First-principles data

HISS predicts that an O vacancy with added NH near the interface of HfO2/SiO2 on Si(001) (model 2) (0.0 Å into the Si from interface 1, the upper (001) face of Si against SiO2) (remark: one site in one model; one charge is only metastable; the passivant doesn't stay bonded at the defect; the same calculation in HSE06 missed its lab check) has an ε(+1/0) − E_VBM, Si of -1.80 eV, an ε(0/-1) − E_VBM, Si of 3.13 eV, an ε(0/-2) − E_VBM, Si of 2.40 eV and an ε(-1/-2) − E_VBM, Si of 1.68 eV.
HISS predicts that N on Si's site near the interface of SiO2 on Si(001) (model 3) (7.3 Å into the Si from interface 1) (remark: one site in one model; the same calculation in HSE06 missed its lab check) has an ε(+1/0) − E_VBM, Si of 0.41 eV and an ε(0/-1) − E_VBM, Si of 1.19 eV.